CuCrAsBr in R3m, No. 160, (11-20) surface plane, d_slab = 3.7 Å by PET-OMat-S (machine-learned potential) => γ_surf 0.12 J/m^2
Ti2AlC MAX phase in P63/mmc, (11-20) surface, 7.6 Å film by PET-OMAD-S (machine-learned potential) => γ_surf 2.56 J/m^2
ScH2Cl in P6/mmm, (11-20) surface, 5.4 Å film by PET-OMat-S (machine-learned potential) => γ_surf 0.51 J/m^2
orthorhombic platinum monogermanide, (010) surface plane, d_slab = 7.4 Å by SCAN (remark: doubtful: it includes the strain energy of another functional's geometry) => γ_surf 1.37 J/m^2
MoPt2-type VNi2, (001) surface plane, d_slab = 11.3 Å by r2SCAN (remark: doubtful: it includes the strain energy of another functional's geometry) => γ_surf 2.99 J/m^2
fcc nickel, (001) surface plane, d_slab = 10.6 Å by PBEsol (remark: doubtful: it includes the strain energy of another functional's geometry) => γ_surf 2.59 J/m^2; vs expt.: Ni (Fm-3m): mean surface energy = 1.86 J/m²
W2FeB2 in Immm, No. 71, (100) surface plane, d_slab = 11.1 Å by PBEsol (remark: doubtful: it includes the strain energy of another functional's geometry) => γ_surf 4.61 J/m^2
MoGeSi in C2/m, No. 12, (110) surface plane, d_slab = 12.0 Å by MACE-MPA-0 (machine-learned potential) => γ_surf 1.86 J/m^2
Sr2OS in R-3m, No. 166, (11-20) surface plane, d_slab = 3.9 Å by SevenNet-0 (machine-learned potential) => γ_surf 0.50 J/m^2
yttrium tantalate in P2_1, No. 4, (100) surface plane, d_slab = 15.5 Å by RPBE (remark: doubtful: it includes the strain energy of another functional's geometry) => γ_surf 0.90 J/m^2
L12 YIn3, (111) surface plane, d_slab = 10.5 Å by rVV10 (remark: doubtful: it includes the strain energy of another functional's geometry) => γ_surf 0.78 J/m^2
ordered Ga0.6Al0.4Sb in Imm2, No. 44, (100) surface plane, d_slab = 8.7 Å by r2SCAN (remark: doubtful: it includes the strain energy of another functional's geometry) => γ_surf 0.60 J/m^2
ScAlO3 in C2/m, (001) surface, 5.8 Å film by rigid-ion Morse (force field) => γ_surf 1.99 J/m^2
ordered Mg0.5Zn0.5O in P3m1, No. 156, (11-20) surface plane, d_slab = 4.9 Å by LDA (remark: doubtful: it includes the strain energy of another functional's geometry) => γ_surf 1.41 J/m^2
WC-type molybdenum phosphide, (11-20) surface plane, d_slab = 14.6 Å by PBE => γ_surf 2.36 J/m^2
iron selenide in P6_3/mmc, No. 194, (11-20) surface plane, d_slab = 5.6 Å by r2SCAN (remark: doubtful: it includes the strain energy of another functional's geometry) => γ_surf 0.79 J/m^2
hexagonal lanthanum chloride, (10-10) surface plane, d_slab = 13.2 Å by PET-OMat-S (machine-learned potential) => γ_surf 0.11 J/m^2
calcium stannate in R-3, No. 148, (0001) surface plane, d_slab = 15.2 Å by PBEsol => γ_surf 0.85 J/m^2
B20 nickel monosilicide, (001) surface plane, d_slab = 6.7 Å by LDA (remark: doubtful: it includes the strain energy of another functional's geometry) => γ_surf 1.40 J/m^2
ordered Hf0.8Zr0.2C in C2/m, No. 12, (110) surface plane, d_slab = 9.3 Å by PET-OMAD-S (machine-learned potential) => γ_surf 3.69 J/m^2
PbSiGe2 in P3m1, No. 156, (11-20) surface plane, d_slab = 8.3 Å by PET-OMat-S (machine-learned potential) => γ_surf 0.51 J/m^2
InGaS3 in R3c, (11-20) surface, 6.4 Å film by PET-OMAD-S (machine-learned potential) => γ_surf 0.37 J/m^2
ordered Zr0.5Ti0.5C in R-3m, No. 166, (11-20) surface plane, d_slab = 8.0 Å by PET-OMAD-S (machine-learned potential) => γ_surf 3.51 J/m^2
PtPdSi2 in Pmc2_1, No. 26, (010) surface plane, d_slab = 18.2 Å by LDA (remark: doubtful: it includes the strain energy of another functional's geometry) => γ_surf 2.51 J/m^2